Simulation summary

Within PET-OMat-S (machine-learned potential), SrCaAu4Sn4 [P4mm] is found to have a volume of 25.6 Å³/atom.